First-principles data

formula; space group; method; remark; result
IrPd2BiSbTe; Pnma; PBEsol; -; "shear modulus of elasticity 30 GPa; Young's modulus (Y) 84 GPa"
Al₃Rh₂La; Cmcm; r2SCAN, from the Fermi surface; -; ⟨ωp⟩ 3.74 eV
Ge₁₁Ir₅O₃₂; Pmm2; r2SCAN; -; magnetization M 0.01 Bohr magnetons per atom
TaPt5Zn; P4/mmm; PBEsol; -; volume 15.7 Å³ per atom
hexavanadium tridecaoxide; C2/m; r2SCAN; -; bulk modulus B0 184 GPa
NiCo₂Si; I-4m2; r2SCAN; -; "shear modulus of elasticity 88 GPa; Young's modulus (Y) 231 GPa"
KBa₇Cu₄As₇O₃₂S; Pm; HSE06; -; theoretical band gap Eg 3.78 eV
AlHfSc; Cmmm; r2SCAN; the magnetic order is undecided; magnetization M 0.00 Bohr magnetons per atom